Calculated properties

Ag1 Cl3 Cs1 in I4/mmm, No. 139, neutral V$_{Ag}$ defect (4-fold site), 40-atom cell by DFT (PBEsol) -> density of states within about 0.4 eV of the Fermi level 0.250 states/eV per atom